At the LAK on r2SCAN geometries level, an O atom (bonded to 3 In and 1 Zn; 3.95 Å from the defect) at interstitial H (charge -1; as a hydroxyl; nearest metals Ga at 2.5 Å, In at 2.7 Å, In at 2.9 Å, In at 2.9 Å and Zn at 3.0 Å) in InGaZnO4 in the amorphous phase (remark: such values missed their lab check; a learned potential made the glass; it may ionize in a larger cell; metals trap two of the electrons, and in HSE06 such forms are almost never as stable as charge +1; includes a lasting rearrangement of the glass) shows a nuclear quadrupole coupling constant C_Q of ¹⁷O of 2.32 MHz. According to PBEsol at r2SCAN's lattice, B on Si's site next to a vacancy of O in alpha-quartz SiO2 (P3221) (charge +1, C1 symmetry, local vibrational mode: the highest of 4, mainly a stretch of O-B) (remark: its lab check passed, but had no case like this) has a harmonic vibrational frequency of 1369 cm^-1.